Simulation summary

non-crystalline HfO<sub>2</sub> with 6.7 surface OH groups per square nanometer, reaction [C2H3O2]* + Ru(tmm)(CO)3 → [C2H3O2]Ru(tmm)(CO)2* + CO (Ru(tmm)(CO)3 = tricarbonyl(trimethylenemethane)ruthenium) at a full inhibitor layer of acetic acid (bound by AcOH + OH* → C2H3O2* + H2O; 6.7 per nm²), less one molecule per cell,, simulation cell cross-section 1.19 nm² by rev-vdW-DF2//r2SCAN+rVV10 (remark: not checked against measurements; one patch of a glass that a learned potential made) => reaction energy (from the separated reactants to the adsorbed products) 0.65 eV, reaction energy (from the separated reactants to the separated products) 0.81 eV
wurtzite AlN with Sc on 16.7% of the cation sites, (0001) film at -1% biaxial strain, one quasi-random Al40Sc8N48 cell, single domain by GGA-PBEsol (remark: not checked against measurements) => piezoelectric constant e33 1.79 C/m², piezoelectric constant e31 -0.75 C/m², piezoelectric constant e15 -0.38 C/m², piezoelectric constant e31,f of a clamped film -1.53 C/m²
Ga<sub>2</sub>O<sub>3</sub> in the amorphous phase, Ga atom (bonded to 4 O; to 5 O without the defect; 2.38 Å from the defect) at an O vacancy (charge +2; the missing O was bonded to 3 Ga; nearest metals Ga at 2.4 Å, Ga at 2.4 Å, Ga at 3.0 Å, Ga at 3.2 Å and Ga at 3.5 Å) by HSE06 on r2SCAN geometries (remark: such values missed their lab check; a learned potential made the glass; includes a lasting rearrangement of the glass; the sign means little, as η is near 1) => quadrupole coupling C_Q of ⁷¹Ga 22.7 MHz
interstitial Mo in amorphous TaC, geometry-optimized from the largest cavities, site average by RPBE on r2SCAN geometries (remark: not checked against measurements; a learned potential made the glass; the glass settled further at some sites) => solution energy (against bulk Mo) -0.44 eV
monoclinic (P21/c) ZrO2 with Ti on 6.25% of the cation sites, clamped to the polar phase's (111) plane at -1% biaxial strain, in its own lowest orientation, one quasi-random Zr30Ti2O64 cell by HSE06 on r2SCAN+rVV10 geometries (remark: not checked against measurements; the monoclinic phase is strongly distorted) => energy relative to the polar Pca21 film -18.0 meV per formula unit
NiAl [Pm-3m], in uniaxial strain normal to (111), lateral lattice held by r²SCAN (remark: past the first instability in r2SCAN) => shortest Al-Al distance (among the unstrained crystal's neighbours, at the highest stress) 3.14 Å, longest Al-Al distance (among the unstrained crystal's neighbours, at the highest stress) 3.14 Å
formation of CH<sub>2</sub>* and O* from HCHO* on the Ru(0001) slab with EtCp preadsorbed at a surface density of 1.9 nm⁻², cell cross-section 1.59 nm^2 by rev-vdW-DF2 => C-O distance in the transition state (breaking bond) 2.01 Å, magnitude of the transition state's imaginary frequency (rigid slab) 447 cm-1, net Bader charge on the adsorbate in the transition state -0.94 e, zero-point correction to the forward barrier -0.08 eV
Rh on Ti's site in amorphous Ti42Si8N50, mean over sites by RPBE on r2SCAN geometries (remark: not checked against measurements; a learned potential made the glass; some hops don't start from their lowest state; some hops differ from the host atom's; sites were chosen for an easy hop of the host's atom) => binding energy to a neighbouring Ti vacancy (positive if they attract) -0.11 eV
native oxide of Co metal (wurtzite CoO(0001) model, 5.7 bridging OH groups per nm²), reaction Hf(NEtMe)4 → Hf(NEtMe)3* + NEtMe* (with further changes of bonds; Hf(NEtMe)4 = tetrakis(ethylmethylamido)hafnium), simulation cell cross-section 1.40 nm² by optB88-vdW//r2SCAN+rVV10 (remark: not checked against measurements; other bonds change too; this method nearly closes the oxide's gap) => reaction energy (from the separated reactants to the adsorbed products, with the surface annealed) -2.82 eV
oxidation of SiH(SiH<sub>3</sub>)<sub>2</sub>–GeH<sub>3</sub> (SiGe model cluster) at the Si–Ge bond by CH3COOOH(aq), concerted oxidation with 3 additional explicit waters, etchant concentration 1 mol L⁻¹ by ωB97M-V/SMD//B3LYP-D4 (remark: this method missed its lab check) => electronic energy of the reactant complex relative to the separated reactants -30.9 kJ/mol, electronic energy of the transition state relative to the separated reactants (Si-O forms, Ge-O forms, Si-Ge breaks, O-O breaks and 2 H transfers) 73.7 kJ/mol, electronic energy of the product complex relative to the separated reactants -448.5 kJ/mol
rutile SnO2 [P42/mnm], Fe on Sn's site, charge +1, spin 3/2, about D2h symmetry, nucleus: Fe with 6 O at 1.90 to 1.93 Å, part of the defect and with the most spin by DD-PBE0 on HSE06 geometries (remark: transition-metal guests' couplings missed their lab check; the ground state is unsure; the orbital term is left out, and may be large) => isotropic ⁵⁷Fe hyperfine coupling a -15.1 MHz, axial ⁵⁷Fe hyperfine coupling b (A∥ = a + 2b) 0.55 MHz
Si nitride Si-N bond cleavage by H<sub>3</sub>PO<sub>4</sub> + H<sub>3</sub>O⁺ (SiF<sub>3</sub>-NHSiH<sub>3</sub> cluster, water as solvent), 3 additional explicit water molecules, 1 M preassociated etchant, associative pathway by PBE0-D3(BJ)/SMD//B3LYP-D4 (remark: this method missed its lab check) => Gibbs energy of the fourth transition state relative to the separated reactants (Si-N breaks and H transfer, 25 °C) 21.3 kJ/mol, Gibbs energy of the product complex relative to the separated reactants (25 °C) -42.3 kJ/mol
amorphous Al2O3 with 7.2 OH per nm², MoO2Cl2 adsorbed on a full inhibitor layer of isopropanol (bound by iPrOH + OH* → C3H7O* + H2O; 3.6 per nm²), less one molecule per cell,, 1.11 nm² cell by optB88-vdW//r2SCAN+rVV10 (remark: not checked against measurements; one patch of a glass that a learned potential made; the slab has a lower form) => molecular adsorption energy (negative if bound) -1.25 eV
2H-tungsten diselenide, Bi<sub>W</sub>, Δμ<sub>i</sub> = 0 for all elements, relative to the elemental phases by rev-vdW-DF2 with HSE06 band edges (remark: a lower state may be missing; not checked against measurements) => formation energy with Fermi level in mid gap 4.50 eV, most stable charge with Fermi level in mid gap -1 e
zinc-blende silicon carbide, V<sub>Si</sub>, 3C polytype, charge -1, spin 3/2, about Td symmetry, nucleus: Si with 4 C at 1.88 to 1.89 Å, 4.73 Å from the atom with the most spin, mean of 12 alike by HSE (remark: the isotropic part lacks core polarization) => principal ²⁹Si hyperfine value (smallest in size) 0.49 MHz, principal ²⁹Si hyperfine value (middle in size) 0.63 MHz, principal ²⁹Si hyperfine value (largest in size) 0.71 MHz
the gas-phase dissociation PtCl3 → PtCl2 + Cl by B2GP-PLYP-D3(BJ)//ωB97X-D3(BJ) (remark: not checked against measurements) => bond dissociation energy at 0 K 1.91 eV